Calculated properties

diamond cubic Si, substitutional Zr impurity, 1 x 10^20 uncharged defects per cm³ at 300 K, zirconium relaxed away from the ideal site, within the RTA
functional: HSE06 (partly with r2SCAN force constants) + T-matrix and Boltzmann transport
remark: the same calculation in r2SCAN missed its lab check; from a small supercell, whose images affect the defect strongly
phonon frequency (below which 50% of the heat is carried): 1.1 THz
phonon mean free path (below which 50% of the heat is carried): 2300 nm

low quartz (SiO₂), N–H defect pair (N_O–Hᵢ), charge 0, C1 symmetry, atom: the defect's H, with 1 N as neighbours
functional: DFT-r2SCAN
distance H···O (to the nearest acceptor that the N-H faces): 2.39 Å
distance N···O (to the nearest acceptor that the N-H faces): 3.35 Å
angle N-H···O (to the nearest acceptor that the N-H faces): 156 degrees

wurtzite GaN (P63mc), Sc on Ga's site next to a vacancy of N, net spin 0 μB at charge +1 and 1 μB at charge 0
functional: DD-r2SCAN
remark: such values missed their lab check
emission width at 0 K (hole capture at charge 0): 0.39 eV

low-density amorphous InGaZnO₄ (4.75 g/cm³), O atom (bonded to 1 In, 1 Ga and 1 Zn at 1.81 to 2.10 Å), pristine, quenched model 3
functional: HSE06 on r2SCAN geometries
remark: such values missed their lab check; a learned potential made the glass
quadrupole coupling C_Q of ¹⁷O: 4.59 MHz